Simulation summary

MACE-MPA-0 (machine-learned potential) gives monoclinic SnPb4SSe4 (space group C2/m, monoclinic) a Hill-averaged shear modulus GH of 21.25 GPa, a Young's modulus E in the Hill approximation of 55.11 GPa, a νH of 0.296, a longitudinal wave velocity of the polycrystalline aggregate of 3.154 km s⁻¹, a S-wave velocity of the polycrystalline material of 1.696 km s⁻¹ and a θD from elastic constants of 183.3 K. HSE06 predicts that ScAl5N6 (space group P31m) has an electron band mass of 0.89 m_0. LDA predicts that a tetragonal GaTi3C(100) slab (space group P4/mbm, tetragonal) (11.6 Å thick) (remark: doubtful: it includes the strain energy of another functional's geometry) has a specific surface energy of 2.62 J/m^2. r²SCAN+D3(BJ)-ATM gives a rutile VO2(110) slab (space group P4_2/mnm, tetragonal) (12.8 Å thick) a density of states within about 0.2 eV of the Fermi energy of 0.293 states/eV per atom, a spin polarization near the Fermi level of 100 % and a maximum local spin moment of 1.082 Bohr magnetons. OFR2 predicts that a tetragonal BiSnAg(110) slab (space group I4mm, tetragonal) (11.9 Å thick) (remark: doubtful: it includes the strain energy of another functional's geometry) has a specific surface energy of 0.35 J/m^2. PET-OMAD-S (machine-learned potential) gives Zr at the Y position (Zr_Y) in orthorhombic Rh4Y2MgP3 (space group C222, orthorhombic) (1 out of 6) a substitution energy E_sub of 0.58 eV. r2SCAN predicts that the (100) surface of V2MoO6 (space group P42/mnm) (7.0 Å film) has a mean nearest-neighbour distance of 1.852 Å, a film thickness (nucleus to nucleus) of 6.808 Å and a separation of the closest pair of atoms of 1.792 Å. SCAN+rVV10 gives vanadium at the Ti position (site 2 of 2) in orthorhombic Ru2TaTi (space group Cmmm, orthorhombic) (1 out of 6) (remark: doubtful: it includes the strain energy of another functional's geometry) a substitution energy E_sub of 1.37 eV. PBEsol gives an orthorhombic BiInMg2(001) slab (space group Pmmn, orthorhombic) (10.5 Å thick) a mean nearest-neighbour distance of 3.089 Å, a film thickness (nucleus to nucleus) of 7.960 Å and a separation of the closest pair of atoms of 3.050 Å. PBEsol predicts that P at the S position (P_S) (3-fold site) in trigonal Ag2V3SbS6 (space group P31m, trigonal) (1 out of 18) has a substitution energy E_sub of 1.29 eV. PBEsol0 gives BeTe (space group F-43m) a computed largest spacing between adjacent energy levels near the Fermi level of 3.370 eV and a computed E_gap (HOMO-LUMO) of 3.370 eV. As measured, BeTe (F-43m) has a band gap of 2.8 eV (zinc blende, 300 K, indirect, optical reflection). TM gives a neutral Se vacancy (site 4 of 4) in TaPt3S4Se4 (space group P3m1) (36-atom cell, from the pure elements) (remark: doubtful: it includes the strain energy of another functional's geometry) a ΔEf of 1.87 eV.